r2SCAN predicts that Au₃Sn₅Sb (P2/m) has a volume of 25.6 Å³ per atom.

r2SCAN predicts that Mg₃HfPt₄ (Pmma) has a volume of 16.2 Å³ per atom.

r2SCAN gives Dy₃Zn₁₁ (Immm) a volume of 17.3 Å³ per atom.

r2SCAN+U predicts that CsLiUI6 (P-31c) has a volume of 51.0 Å³ per atom.

r2SCAN gives CaY₂ZrN₄ (P2/m) a volume of 13.9 Å³ per atom.

r2SCAN predicts that Mg5ZrPd6 (Immm) has a volume of 16.3 Å³ per atom.

r2SCAN+rVV10 gives Sr6Sb2AsS (P21/c) a volume of 35.7 Å³ per atom.

r2SCAN gives NbRhGa₂ (P4/mmm) a volume of 14.9 Å³ per atom.